First-principles data

HSEsol gives tetragonal LaPdSb$_2$ (100) (P4/nmm, no. 129) (6.7 Å thick film) an E$_{vac}$ − E$_F$ of 4.03 eV.

PBEsol predicts that Mo$_\text{Ga}$ in chalcopyrite CuGaSe$_2$ (I$\bar{4}$2d, no. 122) (site fraction 1/8) has a net spin magnetisation per cell of 1.073 μB and a maximum site-projected spin moment of 0.781 μB.